amorphous SiO2 with 4.1×10¹⁴ OH/cm², reaction O-H* + SiMe3Cl → O-SiMe2Cl* + CH4 (first ligand exchange), lateral cell area of 1.45 nm²
functional: r2SCAN+rVV10
remark: not checked against measurements; one patch of a glass that a learned potential made
adsorption energy before reaction (negative if bound): -0.83 eV
reaction energy (from the separated reactants to the separated products): -1.74 eV
reaction energy (from the separated reactants to the adsorbed products, before desorption): -1.93 eV
desorption energy of the gaseous product: 0.19 eV